Calculated properties

orthorhombic GeSiO4 (space group C2221, orthorhombic) / DFT-PBEsol / lattice constant a 7.076 Å / lattice constant b 7.080 Å / lattice constant c 7.014 Å / density 3.114 g/cm³ / mean distance to the nearest neighbour 1.649 Å / shortest distance between two atoms 1.630 Å
trigonal PtZnSn2 (space group P-3m1, trigonal) / DFT-PBE / density of states within about 0.2 eV of the Fermi level 0.413 states/eV per atom / mean Fermi velocity 8.686 10⁵ m/s / shear modulus (Hill average) 21.06 GPa / Young's modulus (Hill average) 57.51 GPa / elastic constant C11 91.64 GPa / elastic constant C12 67.48 GPa